We ran RPBE//r2SCAN+rVV10 on restructured a-Si3N4 with NH2 and NH groups after adsorption of 1.7 HF molecules per nm² (cell area 1.16 nm²) (remark: a rebuilt layer, which a real surface needn't reach; one patch of a glass that a learned potential made; the starting surface has a lower form) and found that its vacuum level offset between the modified and unmodified surfaces (modified minus unmodified), referenced to the bulk-like region of the slab is -0.38 eV.

When an In atom (bonded to 6 O; to 5 O without the defect; 2.91 Å from the defect) at interstitial H (charge -1; as a hydroxyl; nearest metals Ga at 2.3 Å, Ga at 2.6 Å, In at 2.6 Å, Ga at 2.7 Å and In at 2.7 Å) in non-crystalline In-Ga oxide of metal composition In:Ga = 1:1 is calculated with HSE06 on r2SCAN geometries (remark: such values missed their lab check, which had only other elements; a learned potential made the glass; metals trap two of the electrons, and in HSE06 such forms are almost never as stable as charge +1; includes a lasting rearrangement of the glass; the sign means little, as η is near 1), the C_Q(¹¹⁵In) is -208 MHz.

We ran non-spin-polarized r2SCAN+rVV10//rev-vdW-DF2 on the reaction Al(acac)Cl* → Al(acac)* + Cl* on RuAl(110) (acac: acetylacetonate) (remark: the same calculation in rev-vdW-DF2 missed its lab check; these minima needn't be the lowest) and found that its forward activation energy from the local minimum immediately preceding the transition state is 0.225 eV and its transition-state energy relative to the local minimum just after it on the reaction path is 0.110 eV.

We ran optB86b-vdW on few-layer MoSe2 (N = 5) with AbA BcB CaC BcB CaC stacking (stacking order: bottom → top, anions: uppercase) (remark: not checked against measurements; sensitive to the choice of valence shells) and found that its interlayer binding energy per interface is 24.98 meV/Å^2.

When an O atom (bonded to H and C, and to Zr of the surface; donating an H bond to O) of intact adsorbed EtCOOH on pristine monoclinic ZrO2(-111) (coverage = 0.75/nm2) is calculated with r2SCAN ΔSCF on r2SCAN+rVV10 geometries (remark: not checked against measurements; at best metastable, as a reacted form is lower; a bond of the surface opens), the core-level O 1s binding-energy shift (relative to O bonded to H and C in gaseous EtCOOH) is -2.45 eV, the initial-state part of the O 1s shift (relative to O bonded to H and C in gaseous EtCOOH) is -0.19 eV and the final-state (screening) part of the O 1s shift (relative to O bonded to H and C in gaseous EtCOOH) is -2.26 eV.

We ran r2SCAN ΔSCF on an O atom (neighbours Zn at 2.00 Å (which has 5 O), Zn at 2.02 Å (5 O), Zn at 2.06 Å (4 O), Zn at 2.17 Å (5 O), In at 2.17 Å (6 O)) in non-crystalline In-Zn oxide of metal composition In:Zn = 1:5 (quenched sample no. 3, free of defects) (remark: not checked against measurements; a learned potential made the glass) and found that its O 1s core-level binding energy shift relative to the O average in the defect-free film is -0.64 eV.

When the reaction Al(CH3)3(g) → Al(CH3)2* + CH3* (dissociative adsorption; the two halves go to neighbouring atoms of two dimers in one row) at whichever two nearby dimer atoms give the lowest path (bare Si and bare Si) on clean Si(001)-2×1 (2.36 nm² cell) is calculated with r2SCAN+rVV10 (remark: not checked against measurements), the reactant adsorption energy (negative if bound) is -0.94 eV and the reaction energy referenced to the separated reactants, for the most favourable site found is -2.77 eV.

When Cd on Ga's site in wurtzite GaN [P63mc] (charge 0, spin 1/2, about Cs symmetry, nucleus: Ga with 4 N at 1.92 to 1.96 Å, 5.17 Å from the atom with the most spin, mean of 2 alike) is calculated with r2SCAN on HSE06 geometries (remark: the isotropic part lacks core polarization; in a test radical the isotropic part was over 25% off the all-electron value), the gallium-69 contact hyperfine constant is -20.4 MHz and the Ga-69 dipolar hyperfine constant A_dip (A∥ = A_iso + 2A_dip) is 2.50 MHz.

When one impact of a neutral 25 eV H atom on bare α-quartz SiO2(0001) with a siloxane-bridged termination (incident along the normal, aimed at a point 0.1 Å from the highest Si atom, on a line that passes 1.57 Å from O at the top and 1.51 Å from O 0.1 Å below the top, slab at 0 K) is calculated with r2SCAN molecular dynamics (remark: not checked against measurements; the pseudopotentials make the closest collision's repulsion too low; one trajectory, not a mean), the number of substrate bonds left broken is 0.00.

We ran ωB97M-V//ωB97X-D3(BJ) on gas-phase Si(CH3)3(N(CH3)2) + HBr ⟶ SiBr(CH3)3 + HN(CH3)2 (remark: this method missed its lab check on activation energies) and found that its enthalpy of the singlet transition state for step 2 of 2 relative to the separated reactants at 298 K is 3.7 kJ/mol.

When gaseous CuCl(NH3) (name: amminechlorocopper) is calculated with G0W0@ωB97X-D3(BJ)//ωB97X-D3(BJ) (remark: not checked against measurements), the binding energy of occupied level 7, counted from the highest, with levels of like energy grouped is 19.1 eV, the binding energy of occupied level 8, counted from the highest, with levels of like energy grouped is 22.3 eV and the binding energy of occupied level 9, counted from the highest, with levels of like energy grouped is 30.3 eV.

We ran PBEsol on r2SCAN geometries on Ge diffusion by exchange with a vacancy in hafnium [P63/mmc] (substitutional on the Hf site, paired with V_Hf) (remark: the same calculation in r2SCAN missed its lab check on differences between solutes) and found that its activation energy of diffusion with equilibrium vacancies is 3.11 eV and its activation energy of diffusion at a fixed vacancy concentration is 0.76 eV.